First-principles data

Crystal & Space group & System & Functional & Remark & Result \\
\hline
cubic Au1 Ca1 La1 Zn1 & #216 & - & r²SCAN+SOC & - & density of states within about 0.2 eV of the Fermi level 0.628 states/eV per atom; mean Fermi velocity 4.091 10⁵ m/s \\
trigonal ordered Zr0.75Ti0.25As & #156 & - & DFT-LDA & - & density of states within about 0.2 eV of the Fermi level 0.366 states/eV per atom \\
Nb2Co3Ag & Ama2 & (010) surface, 12.4 Å film & r2SCAN meta-GGA & - & density of states within about 0.2 eV of the Fermi level 1.173 states/eV per atom \\
Rh3Pt & I4/mmm & (100) surface, 5.7 Å film & BEEF-vdW & - & density of states within about 0.2 eV of the Fermi level 1.717 states/eV per atom \\
Ag2In3 & C2/m & - & HISS & - & density of states within about 0.2 eV of the Fermi level 0.307 states/eV per atom \\
monoclinic Si4 Sr5 & #12 & (010) surface, 7.2 Å film & DFT (PBEsol) & - & density of states within about 0.2 eV of the Fermi level 0.646 states/eV per atom \\
hexagonal Ca1 Pt1 Sn1 & #189 & (10-10) surface, 19.1 Å film & r2SCAN meta-GGA & - & density of states within about 0.2 eV of the Fermi level 0.417 states/eV per atom \\
tetragonal Al3 Ir1 La1 & #107 & (100) surface, 8.6 Å film & BLYP & doubtful & density of states within about 0.2 eV of the Fermi level 0.635 states/eV per atom \\